Simulation summary

r2SCAN meta-GGA run on Hf₄IrPd (P4/mcc) finished: absorptive part of the interband relative permittivity at 3 eV = 11, absorptive part of the interband relative permittivity at 5 eV = 9.3
r2SCAN meta-GGA run on TaRuRhPt (Pmmm) finished: absorptive part of the interband relative permittivity at 3 eV = 31, absorptive part of the interband relative permittivity at 5 eV = 12